DFT results

Within GGA-PBE, CrNaP$_2$S$_7$ (C2) is found to have a min. P–1NN distance of 2.031 Å and a maximum distance from P to its first-shell neighbors of 2.139 Å. MnPTe$_3$ (C2/m) was studied in rev-vdW-DF2, where its min. P–1NN distance equals 2.201 Å and its maximum distance from P to its first-shell neighbors equals 2.201 Å. In$_5$P$_3$Sb$_2$ (Cm) was studied in GGA-PBEsol, where its min. P–1NN distance equals 2.540 Å and its maximum distance from P to its first-shell neighbors equals 2.589 Å. InKP$_2$S$_7$ (C2) was studied in r²SCAN, where its min. P–1NN distance equals 2.005 Å and its maximum distance from P to its first-shell neighbors equals 2.150 Å.